zincblende indium monoarsenide [No. 216], chromium at the indium position (CrIn), charge state +1, 2 unpaired electrons by PBEsol -> nearest-neighbor Cr–As distance (4 As atoms) 2.40 Å
zincblende gallium monoarsenide [No. 216], chromium at the gallium position (CrGa), neutral defect with 3 unpaired electrons by PBEsol (remark: rough, as its electronic state depends on the k-points) -> nearest-neighbor Cr–As distance (4 As atoms) 2.41 Å, Cr–As stretching force constant for the 4 nearest As neighbors 6.6 eV/Å²